First-principles data

CaAu3Sn2 (space group C2/m, no. 12) by r²SCAN → density of states at the Fermi level 0.31 per eV per atom
ScSi2 (scandium disilicide) (space group Cmcm, no. 63) by r²SCAN → density of states at the Fermi level 0.35 per eV per atom
TiCo6Zn5 (space group P2/m, no. 10) by r²SCAN → density of states at the Fermi level 0.44 per eV per atom
EuCd (space group Pm-3m, no. 221) by r²SCAN → density of states at the Fermi level 0.72 per eV per atom